{"compound": "ZnInGaO₄", "space_group": "R3m, no. 160", "system": "calcium-for-gallium substitution", "method": "DFT (r2SCAN)", "Bader charge of the Ca atom (defect charge -1) [e]": 1.54}